| Compound | Symmetry | Method | Remark | Mixing energy relative to NiFe and CoFe in the P4/mmm structure [meV/atom] |
|---|---|---|---|---|
| Fe3Ni2Co | C2/m | EAM (force field) | doubtful: the cell and its end members may not have kept one structure | 13.18 |